DFT results

According to HSE06, the point defect O_N (site 3 of 4) in CaMg₂Al₂N₄ (space group Cm, no. 8) (x_O = 5%) has a calculated maximum gap around the Fermi energy of 2.989 eV and a calculated gap between the highest occupied and lowest unoccupied levels of 0.000 eV. At the LAK level, zinc-blende GaP (space group F-43m) shows a calculated maximum gap around the Fermi energy of 2.286 eV and a calculated gap between the highest occupied and lowest unoccupied levels of 2.286 eV. When it is measured, the band gap is 2.24 eV (p-type). At the HSE06 level, the point defect V_Ac[0] in Ac₂SH₄ (space group R3̄m, no. 166) (supercell of 49 atoms) shows a calculated maximum gap around the Fermi energy of 1.375 eV, a calculated gap between the highest occupied and lowest unoccupied levels of 0.988 eV, a net spin magnetisation per cell of 3 Bohr magnetons and a largest on-site spin moment of 0.044 Bohr magnetons. At the N12-SX level, the point defect In_Si in Li₂CdSiO₄ (space group Pmn2₁, no. 31) (on 1 of 4 sublattice sites) shows a calculated maximum gap around the Fermi energy of 3.127 eV, a calculated gap between the highest occupied and lowest unoccupied levels of 0.820 eV, a net spin magnetisation per cell of 1 Bohr magnetons and a largest on-site spin moment of 0.415 Bohr magnetons.